Compound & Space group & Case & Functional & Remark & Result \\
\hline
NbAg & Pmma & - & DFT-PBE & - & electronic DOS in a window of about ±0.2 eV centered on the Fermi energy 0.636 states/eV per atom; mean Fermi speed 4.599 10⁵ m/s \\
RhCu & Pmma & -1.2% uniaxial strain along [010] & DFT-PBEsol & - & electronic DOS in a window of about ±0.2 eV centered on the Fermi energy 1.337 states/eV per atom; mean Fermi speed 2.514 10⁵ m/s; spin polarization near E$_{F}$ -7.72 %; max. atomic spin moment m$_{s}$ 0.588 μB \\
cubic Laves phase HfCo$_{2}$ & - & uniaxial strain ε = +3% along [001] & DFT-PBE & - & electronic DOS in a window of about ±0.2 eV centered on the Fermi energy 1.284 states/eV per atom; spin polarization near E$_{F}$ -46.31 %; max. atomic spin moment m$_{s}$ 0.799 μB; E(ε) − E(0) 6.610 meV atom⁻¹; uniaxial stress (tension positive) 5.286 GPa \\
CuPt-ordered Ga$_{2}$AsSb & R3m & at 4.5 gigapascals & DFT-PBEsol & - & electronic DOS in a window of about ±0.2 eV centered on the Fermi energy 0.019 states/eV per atom \\
tetragonal GeN4Si2Zn & I-4, No. 82 & -1% uniaxial deformation along [001] & optB88-vdW & doubtful & electronic DOS in a window of about ±0.2 eV centered on the Fermi energy 0.060 states/eV per atom \\
Heusler MnPd$_{2}$Ge & Fm$\bar{3}$m & - & DFT (r2SCAN) & - & electronic DOS in a window of about ±0.2 eV centered on the Fermi energy 0.404 states/eV per atom; mean Fermi speed 7.232 10⁵ m/s; spin polarization near E$_{F}$ -5.28 %; max. atomic spin moment m$_{s}$ 4.058 μB \\
Pt$_{2}$LaZn & P4/mmm & - & DFT (LDA) & - & electronic DOS in a window of about ±0.2 eV centered on the Fermi energy 0.419 states/eV per atom; mean Fermi speed 6.172 10⁵ m/s \\
GeMoCSn & R3m & - & r²SCAN+rVV10 & - & electronic DOS in a window of about ±0.2 eV centered on the Fermi energy 0.825 states/eV per atom; mean Fermi speed 4.105 10⁵ m/s \\
VSe$_{2}$ (vanadium diselenide) & P$\bar{3}$m1 & - & DFT (LDA) & not the ground state & electronic DOS in a window of about ±0.2 eV centered on the Fermi energy 0.776 states/eV per atom; mean Fermi speed 3.166 10⁵ m/s; max. atomic spin moment m$_{s}$ 0.001 μB \\
Sc$_{6}$CdB$_{2}$Sb & P4/mmm & under uniaxial strain of +3.6% in the [001] direction, other dimensions fixed & DFT-PBE & - & electronic DOS in a window of about ±0.2 eV centered on the Fermi energy 0.665 states/eV per atom \\
Mn$_{3}$Fe$_{3}$Sn$_{2}$ & P$\bar{6}$m2 & under biaxial strain of -1.5% in the (0001) plane & DFT (r2SCAN) & - & electronic DOS in a window of about ±0.2 eV centered on the Fermi energy 0.790 states/eV per atom; spin polarization near E$_{F}$ -35.17 %; max. atomic spin moment m$_{s}$ 2.972 μB \\
AgAuSn & I4/mmm & under uniaxial strain of +3% in the [110] direction, other dimensions fixed & DFT (r2SCAN) & - & electronic DOS in a window of about ±0.2 eV centered on the Fermi energy 0.334 states/eV per atom \\
SrAg$_{2}$Si$_{2}$ & I4/mmm & under biaxial strain of +3% in the (001) plane & DFT-PBEsol & - & electronic DOS in a window of about ±0.2 eV centered on the Fermi energy 0.323 states/eV per atom; average in-plane stress (tensile positive) 3.356 GPa \\
TiNbRu$_{4}$ & F$\bar{4}$3m & same cell size and shape as TiNbCo$_{4}$ & DFT-PBE & - & electronic DOS in a window of about ±0.2 eV centered on the Fermi energy 0.784 states/eV per atom \\
VPt$_{2}$Se$_{6}$ & C2/m & under biaxial strain of -4.5% in the (001) plane & PBE+D3(BJ) & - & electronic DOS in a window of about ±0.2 eV centered on the Fermi energy 0.494 states/eV per atom; spin polarization near E$_{F}$ 66.62 %; max. atomic spin moment m$_{s}$ 1.294 μB; E(ε) − E(0) 36.22 meV atom⁻¹; average in-plane stress (tensile positive) -6.182 GPa \\
B20 nickel monosilicide & - & - & AM05 & - & electronic DOS in a window of about ±0.2 eV centered on the Fermi energy 0.325 states/eV per atom \\
Hg2H & P-3m1 & on the lattice of Ag2H & DFT-PBEsol & - & electronic DOS in a window of about ±0.2 eV centered on the Fermi energy 0.289 states/eV per atom; mean Fermi speed 11.76 10⁵ m/s \\
trigonal ordered BaHf0.5Zr0.5Te3 & P-3m1 & under an applied pressure of 3 GPa & DFT-PBEsol & - & electronic DOS in a window of about ±0.2 eV centered on the Fermi energy 0.390 states/eV per atom \\
Y$_{2}$Au$_{2}$MgSn & P3m1 & - & revPBE & - & electronic DOS in a window of about ±0.2 eV centered on the Fermi energy 0.782 states/eV per atom \\
IrNi3Si4 & Pm & - & DFT-PBEsol & - & electronic DOS in a window of about ±0.2 eV centered on the Fermi energy 0.271 states/eV per atom \\
Ni$_{2}$TeO & P4/mmm & - & DFT-PBEsol & not the ground state & electronic DOS in a window of about ±0.2 eV centered on the Fermi energy 0.876 states/eV per atom; mean Fermi speed 4.282 10⁵ m/s; spin polarization near E$_{F}$ -15.39 %; max. atomic spin moment m$_{s}$ 0.696 μB \\
B2 CoAl & Pm-3m & +1% biaxial strain in the (001) plane & DFT-PBE & - & electronic DOS in a window of about ±0.2 eV centered on the Fermi energy 0.450 states/eV per atom; mean Fermi speed 2.775 10⁵ m/s; E(ε) − E(0) 2.279 meV atom⁻¹; average in-plane stress (tensile positive) 3.125 GPa \\
TiPt$_{2}$NiSi$_{4}$ & Pm & under biaxial strain of +1.6% in the (010) plane & DFT-PBE & - & electronic DOS in a window of about ±0.2 eV centered on the Fermi energy 0.616 states/eV per atom; E(ε) − E(0) 3.929 meV atom⁻¹; average in-plane stress (tensile positive) 2.610 GPa \\
vanadium aluminum carbide MAX phase & - & uniaxial strain ε = +3% along [0001] & DFT (LDA) & - & electronic DOS in a window of about ±0.2 eV centered on the Fermi energy 0.556 states/eV per atom; E(ε) − E(0) 9.320 meV atom⁻¹; uniaxial stress (tension positive) 8.523 GPa \\
SrNbO$_{3}$ & Imma & - & DFT-PBE & - & electronic DOS in a window of about ±0.2 eV centered on the Fermi energy 0.263 states/eV per atom \\
In (indium) & Im$\bar{3}$m & relaxed from I4/mmm & DFT-PBE & - & electronic DOS in a window of about ±0.2 eV centered on the Fermi energy 0.474 states/eV per atom; mean Fermi speed 14.57 10⁵ m/s; elastic constant C$_{11}$ 34.42 GPa; elastic constant C$_{12}$ 35.65 GPa; elastic constant C$_{44}$ 9.58 GPa; energy relative to bcc -0.11 meV atom⁻¹ \\
Ni3Sb & P63/mmc & - & WC+SOC & - & electronic DOS in a window of about ±0.2 eV centered on the Fermi energy 0.779 states/eV per atom \\
AlB$_{3}$N$_{2}$P$_{2}$ & P3m1 & at 0.5 gigapascals & r²SCAN+rVV10 & - & electronic DOS in a window of about ±0.2 eV centered on the Fermi energy 0.153 states/eV per atom \\
SrCd2S3 & Cmmm & - & DFT-PBE & - & electronic DOS in a window of about ±0.2 eV centered on the Fermi energy 0.129 states/eV per atom \\
Rb$_{2}$IrF$_{6}$ & P$\bar{3}$m1 & - & DFT-PBEsol & - & electronic DOS in a window of about ±0.2 eV centered on the Fermi energy 0.808 states/eV per atom; spin polarization near E$_{F}$ -98.99 %; max. atomic spin moment m$_{s}$ 0.687 μB \\
HfZr$_{3}$Si$_{2}$Ge$_{2}$ & Pm & - & DFT-PBEsol & - & electronic DOS in a window of about ±0.2 eV centered on the Fermi energy 0.216 states/eV per atom \\
ZrCuPb$_{2}$ & P4/nmm & - & DFT (r2SCAN) & - & electronic DOS in a window of about ±0.2 eV centered on the Fermi energy 0.486 states/eV per atom \\